Cr1 Fe1 O5 P1 (Pnnm, No. 58) by r2SCAN+U => computed Eg (direct) 1.73 eV
La1 Mo1 N3 (Pna2₁, No. 33) by HSE06 => computed Eg (direct) 1.73 eV